First-principles data

When the (10-11) surface of Ti (P6/mmm) (11.4 Å film) is calculated with HSE06, the density of states within about 0.2 eV of the Fermi energy is 0.745 states/eV per atom. When a (101) film of Fe2Co2Pd (about 11 Å thick (on the ordered crystal's own axes), with Ir for the outermost Co) is calculated with PBEsol, the density of states within about 0.2 eV of the Fermi energy is 0.842 states/eV per atom, the degree of spin polarisation around EF is -36.33 % and the largest atomic spin magnetic moment is 3.018 Bohr magnetons. We ran r²SCAN on the (110) face of MnNiSn (F-43m, No. 216) (film thickness 10.2 Å) and found that its density of states within about 0.2 eV of the Fermi energy is 0.477 states/eV per atom and its largest atomic spin magnetic moment is 4.135 Bohr magnetons. When the (100) face of Pd3InSn (C2/m, No. 12) (film thickness 19.4 Å) is calculated with N12, the density of states within about 0.2 eV of the Fermi energy is 0.345 states/eV per atom. When a 2D slab of Lu2CAt2 (P-3m1, No. 164) (3L) is calculated with r2SCAN+SOC, the density of states within about 0.2 eV of the Fermi energy is 0.140 states/eV per atom. When the (0001) surface of VPd3 (P63/mmc) (6.6 Å film) is calculated with r²SCAN, the density of states within about 0.2 eV of the Fermi energy is 0.703 states/eV per atom, the degree of spin polarisation around EF is 58.37 % and the largest atomic spin magnetic moment is 2.111 Bohr magnetons. When the (101) face of Y8InSe4 (I4/m, No. 87) (film thickness 11.3 Å) is calculated with PBEsol, the density of states within about 0.2 eV of the Fermi energy is 0.885 states/eV per atom. When the (101) surface of Hf5MnSb2 (I4/mcm) (7.3 Å film) is calculated with PBEsol, the density of states within about 0.2 eV of the Fermi energy is 0.945 states/eV per atom and the largest atomic spin magnetic moment is 0.000 Bohr magnetons. When the (100) face of SrRuSn3 (I4mm, No. 107) (film thickness 4.8 Å) is calculated with r2SCAN+SOC, the density of states within about 0.2 eV of the Fermi energy is 0.753 states/eV per atom. We ran PBEsol on the (010) face of SnBiSe3 (P21/m, No. 11) (film thickness 6.0 Å) and found that its density of states within about 0.2 eV of the Fermi energy is 0.332 states/eV per atom. When the (001) face of BaSr2Pd (Cmcm, No. 63) (film thickness 15.5 Å) is calculated with r2SCAN+SOC, the density of states within about 0.2 eV of the Fermi energy is 0.703 states/eV per atom. We ran r²SCAN on the (100) face of La2Rh2Pd (P4/mbm, No. 127) (film thickness 3.7 Å) and found that its density of states within about 0.2 eV of the Fermi energy is 0.504 states/eV per atom. When the (001) face of CaPdAs2 (Cmcm, No. 63) (film thickness 6.9 Å) is calculated with HSE06, the density of states within about 0.2 eV of the Fermi energy is 0.394 states/eV per atom. When the (100) face of φ-AgIn2 (film thickness 6.8 Å) is calculated with HSE06 (remark: doubtful), the density of states within about 0.2 eV of the Fermi energy is 0.374 states/eV per atom. When a thin film exposing the (010) face of TiRh2 (thickness ≈ 12 Å) is calculated with r²SCAN, the density of states within about 0.2 eV of the Fermi energy is 0.788 states/eV per atom. We ran r2SCAN+SOC on Li2PtAl (F-43m) and found that its density of states within about 0.2 eV of the Fermi energy is 0.316 states/eV per atom and its mean magnitude of the group velocity on the Fermi surface is 8.830 10⁵ m/s.